diamond cubic Si (Fd-3m), Ge on Si's site next to interstitial C, charge +1, spin 1/2, about Cs symmetry, nucleus: Si with 4 Si at 2.34 to 2.36 Å, 3.28 Å from the atom with the most spin, mean of 2 alike | r2SCAN on HSE06 geometries (remark: sensitive to the k-mesh; rough, as it's sensitive to the k-mesh; the isotropic part lacks core polarization) | isotropic hyperfine interaction with the ²⁹Si nucleus: -28.4 MHz | b(²⁹Si) (A∥ = a + 2b): -5.02 MHz
3C-carborundum, nitrogen interstitial, 3C polytype, charge 0, spin 1/2, about C2v symmetry, nucleus: Si with 4 C at 1.85 to 1.89 Å, 4.41 Å from the atom with the most spin, mean of 4 alike | DD-PBE0 on HSE06 geometries (remark: the isotropic part lacks core polarization) | isotropic hyperfine interaction with the ²⁹Si nucleus: -8.38 MHz | b(²⁹Si) (A∥ = a + 2b): -1.13 MHz
beta-trisilicon tetranitride (P63/m), magnesium on the silicon site, charge 0, spin 1, about Cs symmetry, nucleus: Si with 4 N at 1.65 to 1.77 Å, 3.56 Å from the atom with the most spin, mean of 2 alike | DD-PBE0 on HSE06 geometries (remark: the isotropic part lacks core polarization) | isotropic hyperfine interaction with the ²⁹Si nucleus: 2.53 MHz | b(²⁹Si) (A∥ = a + 2b): -0.19 MHz
low quartz (silicon dioxide), oxygen monovacancy, charge -1, spin 1/2, about C1 symmetry, nucleus: Si with 3 O at 1.66 to 1.70 Å and 1 Si at 2.43 Å, 2.43 Å from the atom with the most spin | PBEsol on HSE06 geometries (remark: a lower, rearranged state exists; the isotropic part lacks core polarization) | isotropic hyperfine interaction with the ²⁹Si nucleus: -567 MHz | b(²⁹Si) (A∥ = a + 2b): -23.2 MHz